First-principles data

r2SCAN+rVV10 gives the reaction SiH3* → SiH3(g) (desorption of a radical) at a surface C atom at a step's edge on otherwise H-passivated 4H-SiC(0001) surface with bilayer-high steps (neighbouring C site occupied by H, cell area 2.62 nm²) a length of the C-Si bond before it breaks of 1.91 Å.